Task: estimate the DFT-PBE result for Au in Im-3m (remark: doubtful).
Answer: average nearest-neighbor distance ⟨d_NN⟩ 2.861 angstrom and mean distance between the gold site and the 8 closest atoms 2.861 angstrom

Task: estimate the DFT-PBEsol result for a sheet of PtSe2 (+3% biaxial strain in its plane).
Answer: average nearest-neighbor distance ⟨d_NN⟩ 2.523 angstrom, thickness d from the bottommost to the topmost atom 2.473 angstrom, distance from platinum to the closest atom in its first coordination shell 2.523 angstrom and longest Pt–X distance (X = first-shell neighbor) 2.523 angstrom

Q: What does DFT (LDA) give for K2TaNbO6 in R3m (-2.25% biaxial strain in the (0001) plane) (remark: doubtful)?
A: The average nearest-neighbor distance ⟨d_NN⟩ is 2.068 angstrom, the distance from potassium to the closest atom in its first coordination shell is 2.728 angstrom, the longest K–X distance (X = first-shell neighbor) is 2.870 angstrom and the strain perpendicular to the (0001) plane is 1.809 %.

Q: What does DFT-PBE give for a 2D form of Ta2V2Se3STe4 (on the lattice of Ta2Nb2Se3STe4)?
A: The average nearest-neighbor distance ⟨d_NN⟩ is 2.582 angstrom, the thickness d from the bottommost to the topmost atom is 3.815 angstrom and the mean distance between the vanadium site and the 6 closest atoms is 2.645 angstrom.

Task: estimate the DFT-PBE result for SrCa3Hg2Sn2 in P-4m2 (+3% uniaxial strain along [001], other dimensions held).
Answer: average nearest-neighbor distance ⟨d_NN⟩ 3.385 angstrom, distance from tin to the closest atom in its first coordination shell 3.365 angstrom and longest Sn–X distance (X = first-shell neighbor) 4.147 angstrom

Task: estimate the DFT-PBE result for SbAlNP in R3m (on the lattice of GaAlNP).
Answer: average nearest-neighbor distance ⟨d_NN⟩ 2.037 angstrom and mean distance between the antimony site and the 4 closest atoms 2.212 angstrom

Task: estimate the DFT-PBEsol result for CdHgZn3S5 in R3m (-2.25% biaxial strain in the (11-20) plane, other dimensions held).
Answer: average nearest-neighbor distance ⟨d_NN⟩ 2.336 angstrom, distance from zinc to the closest atom in its first coordination shell 2.277 angstrom and longest Zn–X distance (X = first-shell neighbor) 2.335 angstrom

Q: What does PBE+D3(BJ) give for MoNbS4 in P-6m2 (on the lattice of MoReS4)?
A: The average nearest-neighbor distance ⟨d_NN⟩ is 2.413 angstrom and the mean distance between the niobium site and the 6 closest atoms is 2.431 angstrom.

Q: What does DFT (r2SCAN) give for a 2D form of TiSiTe (on the lattice of ZrSiTe)?
A: The average nearest-neighbor distance ⟨d_NN⟩ is 2.725 angstrom, the thickness d from the bottommost to the topmost atom is 6.460 angstrom and the mean distance between the titanium site and the 8 closest atoms is 2.790 angstrom.

Task: estimate the DFT-PBEsol result for a 2D form of Hf2TiS6 (on the lattice of Hf2ZrS6).
Answer: average nearest-neighbor distance ⟨d_NN⟩ 2.484 angstrom, thickness d from the bottommost to the topmost atom 2.874 angstrom and mean distance between the titanium site and the 6 closest atoms 2.453 angstrom

Task: estimate the PBE+D3(BJ) result for WMoS4 in P-6m2 (+3% biaxial strain in the (0001) plane, other dimensions held).
Answer: average nearest-neighbor distance ⟨d_NN⟩ 2.426 angstrom, distance from molybdenum to the closest atom in its first coordination shell 2.423 angstrom and longest Mo–X distance (X = first-shell neighbor) 2.423 angstrom

Q: What does DFT-PBE give for ScBN2 in P3m1 (on the lattice of AlBN2)?
A: The average nearest-neighbor distance ⟨d_NN⟩ is 1.643 angstrom and the mean distance between the scandium site and the 4 closest atoms is 1.895 angstrom.

Task: estimate the DFT (r2SCAN) result for PtGe3Se3Te in P4/mmm (+2% uniaxial strain along [110], other dimensions held).
Answer: average nearest-neighbor distance ⟨d_NN⟩ 2.750 angstrom, distance from platinum to the closest atom in its first coordination shell 2.750 angstrom and longest Pt–X distance (X = first-shell neighbor) 2.825 angstrom

Q: What does DFT-PBEsol give for AuAg2Sb3 in Fmm2 (on the lattice of AuAg2In3)?
A: The average nearest-neighbor distance ⟨d_NN⟩ is 2.801 angstrom and the mean distance between the antimony site and the 15 closest atoms is 3.281 angstrom.

Task: estimate the DFT-PBEsol result for BaGa2ZrO6 in P4/mmm (on the lattice of BaAl2ZrO6).
Answer: average nearest-neighbor distance ⟨d_NN⟩ 2.005 angstrom and mean distance between the gallium site and the 6 closest atoms 1.881 angstrom

Task: estimate the DFT (r2SCAN) result for Cs2AgBiCl6 double perovskite in Fm-3m (-3.6% biaxial strain in the (111) plane, other dimensions held).
Answer: average nearest-neighbor distance ⟨d_NN⟩ 2.829 angstrom, distance from chlorine to the closest atom in its first coordination shell 2.608 angstrom and longest Cl–X distance (X = first-shell neighbor) 2.666 angstrom